lead cadmium tin telluride (Pb2CdSnTe4) (space group R3m, #160), (11-20) slab, t_film = 11.2 Å
functional: HISS
computed Eg (direct): 1.165 eV

lanthanum cobalt aluminum oxide (La2CoAlO6) (space group R-3, #148), (11-20) slab, t_film = 8.0 Å
functional: HISS
computed Eg (direct): 4.094 eV